{"formula": "Ni3Sn4", "sg": "C2/m", "case": "Ni3Sn4-type structure, axes b < c < a, β = 105°, in tension along [100], other stresses relaxed", "xc": "DFT (r2SCAN)", "shortest Ni-Sn distance (among the unstrained crystal's neighbours, at the highest stress) [Å]": 2.58, "longest Ni-Sn distance (among the unstrained crystal's neighbours, at the highest stress) [Å]": 3.20, "shortest Ni-Ni distance (among the unstrained crystal's neighbours, at the highest stress) [Å]": 2.64, "longest Ni-Ni distance (among the unstrained crystal's neighbours, at the highest stress) [Å]": 3.05, "shortest Sn-Sn distance (among the unstrained crystal's neighbours, at the highest stress) [Å]": 3, "longest Sn-Sn distance (among the unstrained crystal's neighbours, at the highest stress) [Å]": 3.00}